We ran HSE on LaGd7Ni8O16 (P-1, triclinic) and found that its ρ is 6.24 g/cm3 and its ΔE vs. competing phases is 119 meV atom⁻¹.

We ran r²SCAN on HoCr2Ge2C (P4/mmm, tetragonal) and found that its ρ is 8.08 g/cm3, its ΔE vs. competing phases is 52 meV atom⁻¹ and its DOS at E_F is 0.42 per eV per atom.

We ran r2SCAN+rVV10 on La6In2O (Fm-3m, cubic) and found that its ρ is 6.77 g/cm3, its ΔE vs. competing phases is 98 meV atom⁻¹, its cohesive energy per atom is 4.71 eV per atom and its DOS at E_F is 0.76 per eV per atom.

When ordered Hg0.25Cd0.75O (Pmn21, orthorhombic) is calculated with r²SCAN, the ρ is 7.54 g/cm3, the ΔE vs. competing phases is 111 meV atom⁻¹ and the cohesive energy per atom is 2.81 eV per atom.

When Lu4GaS3 (I4/mmm, tetragonal) is calculated with r2SCAN+rVV10, the ρ is 8.84 g/cm3, the ΔE vs. competing phases is -8 meV atom⁻¹, the cohesive energy per atom is 5.64 eV per atom and the DOS at E_F is 0.20 per eV per atom.

We ran r²SCAN on BaIn6 (P4/nbm) and found that its ρ is 6.56 g/cm3, its ΔE vs. competing phases is 36 meV atom⁻¹, its cohesive energy per atom is 2.68 eV per atom and its DOS at E_F is 0.27 per eV per atom.

When ThMn3Al2 (P6/mmm, hexagonal) is calculated with r²SCAN, the ρ is 6.82 g/cm3, the ΔE vs. competing phases is 47 meV atom⁻¹, the cohesive energy per atom is 4.05 eV per atom and the DOS at E_F is 0.77 per eV per atom.

We ran HSEsol on Cu8In4Al4PTe15 (P1) and found that its ρ is 5.71 g/cm3 and its ΔE vs. competing phases is 36 meV atom⁻¹.

When Sc2Cl3 (C2/m, monoclinic) is calculated with vdW-DF3-opt2, the ρ is 2.98 g/cm3 and the ΔE vs. competing phases is -8 meV atom⁻¹.

We ran r²SCAN on W24Mo7Ge (Fm-3m) and found that its ρ is 16.94 g/cm3, its ΔE vs. competing phases is 53 meV atom⁻¹, its cohesive energy per atom is 7.30 eV per atom and its DOS at E_F is 0.35 per eV per atom.

When NdPO4 (P6222, hexagonal) is calculated with r²SCAN, the ρ is 4.27 g/cm3 and the ΔE vs. competing phases is 34 meV atom⁻¹. Experiment gives NdPO4 (monazite, P21/c) a density of 5.43 g/cm³ (natural mineral, calculated from cell).

We ran r²SCAN on Ba3RhZn3 (C2/m, monoclinic) and found that its ρ is 5.56 g/cm3, its ΔE vs. competing phases is 41 meV atom⁻¹, its cohesive energy per atom is 2.54 eV per atom and its DOS at E_F is 0.56 per eV per atom.

When Mg2Al2S5 (P-3m1) is calculated with r2SCAN+rVV10, the ρ is 2.44 g/cm3, the ΔE vs. competing phases is 29 meV atom⁻¹ and the cohesive energy per atom is 4.39 eV per atom.

When Ti3GeO8 (C222, orthorhombic) is calculated with r²SCAN, the ρ is 4.26 g/cm3, the ΔE vs. competing phases is 30 meV atom⁻¹ and the cohesive energy per atom is 6.31 eV per atom.

We ran r²SCAN on KGe3As3 (Pnma, orthorhombic) and found that its ρ is 4.25 g/cm3, its ΔE vs. competing phases is 18 meV atom⁻¹ and its cohesive energy per atom is 3.26 eV per atom.

When Rb2AgTaS4 (Fddd, orthorhombic) is calculated with r²SCAN, the ρ is 4.03 g/cm3, the ΔE vs. competing phases is -8 meV atom⁻¹ and the cohesive energy per atom is 4.25 eV per atom.

We ran r2SCAN+U on SrNi4O8 (P-1, triclinic) and found that its ρ is 4.58 g/cm3.

When Sc2GaTe (Cmcm, orthorhombic) is calculated with r²SCAN, the ρ is 5.28 g/cm3, the ΔE vs. competing phases is 3 meV atom⁻¹, the cohesive energy per atom is 4.31 eV per atom and the DOS at E_F is 0.69 per eV per atom.

When Hf8F (P-3m1) (no spin) is calculated with r²SCAN, the ρ is 13.05 g/cm3, the cohesive energy per atom is 6.21 eV per atom and the DOS at E_F is 0.566 per eV per atom.

When ScRh4Si2 (Pnma, orthorhombic) is calculated with r²SCAN, the ρ is 8.66 g/cm3, the ΔE vs. competing phases is -55 meV atom⁻¹, the cohesive energy per atom is 6.05 eV per atom and the DOS at E_F is 0.39 per eV per atom.

We ran r²SCAN on VPd15B8 (Cm) and found that its ρ is 9.42 g/cm3, its ΔE vs. competing phases is 96 meV atom⁻¹, its cohesive energy per atom is 5.06 eV per atom and its DOS at E_F is 0.31 per eV per atom.

When BiGeTe3 (R-3, rhombohedral) is calculated with rev-vdW-DF2, the ρ is 6.56 g/cm3 and the ΔE vs. competing phases is 10 meV atom⁻¹.

We ran r2SCAN+rVV10 on CaBiO2Cl (P21/m, monoclinic) and found that its ρ is 5.42 g/cm3, its ΔE vs. competing phases is -56 meV atom⁻¹ and its cohesive energy per atom is 4.62 eV per atom.

When Nd6OsTe2 (P-62m, hexagonal) is calculated with r2SCAN+rVV10, the ρ is 8.38 g/cm3, the ΔE vs. competing phases is -1 meV atom⁻¹ and the DOS at E_F is 0.78 per eV per atom.

We ran r²SCAN on beta-tin Ge (I41/amd, tetragonal) (nonmagnetic calculation) and found that its ρ is 6.46 g/cm3, its cohesive energy per atom is 3.52 eV per atom and its DOS at E_F is 0.356 per eV per atom. In the lab, Ge (Fd-3m) shows a density of 5.36 g/cm³ (298 K) and a cohesive energy of 3.88 eV per atom (sublimation energy).

When YRhIn (P-62m, hexagonal) is calculated with r²SCAN, the ρ is 8.03 g/cm3, the ΔE vs. competing phases is 6 meV atom⁻¹, the cohesive energy per atom is 4.82 eV per atom and the DOS at E_F is 0.59 per eV per atom.

When SrIrIn2 (Cmcm, orthorhombic) is calculated with r2SCAN+rVV10, the ρ is 8.89 g/cm3, the ΔE vs. competing phases is -30 meV atom⁻¹, the cohesive energy per atom is 4.22 eV per atom and the DOS at E_F is 0.48 per eV per atom.

We ran r²SCAN on Be36Si(CN2)35N2 (I-42m, tetragonal) and found that its ρ is 2.15 g/cm3, its ΔE vs. competing phases is 95 meV atom⁻¹ and its cohesive energy per atom is 5.74 eV per atom.

When La28CoPd11 (Cm, monoclinic) is calculated with r²SCAN, the ρ is 6.95 g/cm3, the ΔE vs. competing phases is 3 meV atom⁻¹, the cohesive energy per atom is 4.49 eV per atom and the DOS at E_F is 1.00 per eV per atom.

We ran r²SCAN on BeZnSi2As4 (I-4) and found that its ρ is 4.43 g/cm3 and its ΔE vs. competing phases is 10 meV atom⁻¹.

We ran r²SCAN on Sr2Cu2HfS5 (C2/m, monoclinic) and found that its ρ is 5.16 g/cm3, its ΔE vs. competing phases is -25 meV atom⁻¹ and its cohesive energy per atom is 4.88 eV per atom.

We ran r²SCAN on NdGaTe2 (R-3m, rhombohedral) and found that its ρ is 5.88 g/cm3 and its ΔE vs. competing phases is 111 meV atom⁻¹.